We ran LDA on C2 Pb1 Si7 [Cm] and found that its theoretical VBM–CBM gap is 0.00 eV.